compound, functional, remark, result
substitutional Cr on the W site with an adjacent H adatom in freestanding single-layer 2H-WS2, r²SCAN+rVV10, "a lower bound, as the guest's own compounds aren't counted; not checked against measurements", "charge-neutral defect formation energy for tungsten-rich growth, with chromium from the body-centered cubic metal and hydrogen from H2 gas 1.71 eV; charge-neutral defect formation energy for sulfur-rich growth, with chromium from the body-centered cubic metal and hydrogen from H2 gas -0.84 eV"
Ru on S's site in free-standing monolayer 2H-MoS2, rev-vdW-DF2, not checked against measurements, formation energy when neutral (from hcp Ru and α-S) 5.01 eV
substitutional Zr on the W site with an adjacent H adatom in freestanding single-layer 2H-WSe2, rev-vdW-DF2, the same atoms are lower as another defect; not checked against measurements, "formation energy when neutral (from hcp Zr, H2 gas and bcc W) -0.50 eV"